We ran PBEsol on the (010) surface plane of Ga3NP2 (Imm2) (10.9 Å film) and found that its surface energy is 0.89 J/m². We ran r²SCAN on the (100) surface plane of TiIrCoGe (I-4m2) (3.8 Å film) and found that its surface energy is 2.03 J/m². When the (11-20) surface plane of Co2NiCu (P3m1) (3.7 Å film) is calculated with HSE06 (remark: doubtful: it includes the strain energy of another functional's geometry), the surface energy is 1.59 J/m². When the (001) surface of Nb6Mo5Ge (Immm) (6.8 Å film) is calculated with HSE03 (remark: doubtful: it includes the strain energy of another functional's geometry), the surface energy is 3.13 J/m². We ran PET-OMat-S (machine-learned potential) on the (110) surface plane of HfFeIrGa (F-43m) (6.5 Å film) and found that its surface energy is 1.87 J/m². We ran PET-OMAD-S (machine-learned potential) on the (101) surface plane of VMo2B2 (P4/mbm) (9.6 Å film) and found that its surface energy is 3.70 J/m². When the (100) surface of BaRuIrGe2 (I-4m2) (8.5 Å film) is calculated with PET-OMat-S (machine-learned potential), the surface energy is 1.16 J/m². When the (001) surface of Ba3Pd4Zn4 (I-43m) (7.9 Å film) is calculated with HSE06 (remark: doubtful: it includes the strain energy of another functional's geometry), the surface energy is 0.77 J/m². We ran r²SCAN on the (100) surface plane of Sr2Ca2SbBiO (I4mm) (7.1 Å film) and found that its surface energy is 1.00 J/m². When the (001) surface plane of Na2Cu2ZrS4 (C2/m) (19.5 Å film) is calculated with vdW-DF-cx (remark: doubtful: it includes the strain energy of another functional's geometry), the surface energy is 0.44 J/m². We ran r²SCAN on the (110) surface plane of ScNbO4 (C2/m) (7.4 Å film) and found that its surface energy is 0.74 J/m². We ran r²SCAN on the (100) surface plane of SrHg2In2 (I4/mmm) (4.6 Å film) and found that its surface energy is 0.61 J/m². When the (010) surface of Au6Ag2Ge (Cmmm) (7.0 Å film) is calculated with r²SCAN+SOC, the surface energy is 1.02 J/m². When the (110) surface plane of NbMnCoGa (F-43m) (6.2 Å film) is calculated with PBEsol, the surface energy is 2.30 J/m². When the (110) surface plane of BaSr2Ca3 (P4/mmm) (9.7 Å film) is calculated with PET-MAD-S 1.6 (machine-learned potential) (remark: doubtful: the cells may differ in a second way, such as a distortion that only some of them made, so their differences needn't come from the stated change), the surface energy is 0.42 J/m². We ran SevenNet-0 (machine-learned potential) on the (010) surface plane of WAg (Cmme) (8.9 Å film) and found that its surface energy is 2.07 J/m². When the (100) surface plane of TiTa (P4/nmm) (8.2 Å film) is calculated with EAM (force field), the surface energy is 1.91 J/m². When the (110) surface of ScAu2Zn (Fm-3m) (9.2 Å film) is calculated with HSE06 (remark: doubtful: it includes the strain energy of another functional's geometry), the surface energy is 1.11 J/m². When the (010) surface plane of VCr5 (Cmmm) (18.0 Å film) is calculated with PBEsol, the surface energy is 3.57 J/m². We ran r²SCAN on the (110) surface of V5MoMn4 (P4/mmm) (8.1 Å film) and found that its surface energy is 3.20 J/m². We ran LDA+U on the (110) surface plane of Ca2Ti2SnO8 (C2/m) (15.8 Å film) (remark: doubtful: it includes the strain energy of another functional's geometry) and found that its surface energy is 1.22 J/m². We ran HSE06 on the (110) surface of TaB2 (I41/amd) (11.2 Å film) (remark: doubtful: it includes the strain energy of another functional's geometry) and found that its surface energy is 1.84 J/m². When the (110) surface plane of MgScZr2 (Pmm2) (5.1 Å film) is calculated with HSE06 (remark: doubtful: it includes the strain energy of another functional's geometry), the surface energy is 1.31 J/m². We ran r²SCAN on the (100) surface plane of LaAg5Zn7 (C2) (13.7 Å film) and found that its surface energy is 1.05 J/m². We ran r²SCAN on the (110) surface plane of HfIrSn (F-43m) (11.1 Å film) and found that its surface energy is 1.67 J/m². When the (10-10) surface of alpha-UO3 (P-3m1) (9.8 Å film) is calculated with r²SCAN+D3(BJ), the surface energy is 0.90 J/m². When the (100) surface plane of HfCoSi3 (Cmmm) (3.8 Å film) is calculated with PBEsol, the surface energy is 1.97 J/m². When the (001) surface plane of MgEr2 (I4/mmm) (6.6 Å film) is calculated with PBEsol+U (remark: doubtful), the surface energy is 1.50 J/m². When the (101) surface plane of Mn5ZnGa4 (P4/mmm) (7.9 Å film) is calculated with HSE03 (remark: doubtful: it includes the strain energy of another functional's geometry), the surface energy is 0.97 J/m². When the (100) surface plane of HfCoSi (I4/mmm) (7.4 Å film) is calculated with r²SCAN+rVV10, the surface energy is 2.87 J/m². When the (010) surface plane of Sr2PdAuIn4 (Amm2) (11.4 Å film) is calculated with PBEsol, the surface energy is 0.92 J/m². When the (110) surface plane of Li2SiO3 (Cmc2_1) (4.7 Å film) is calculated with rigid-ion Morse (force field), the surface energy is 1.00 J/m².